Calculated properties

* CuCrS2 (copper chromium disulfide) in R3m, neutral native S interstitial (S_i), pure-element reservoirs, 28-atom supercell: MACE-MPA-0 (machine-learned potential) energy of formation 1.84 eV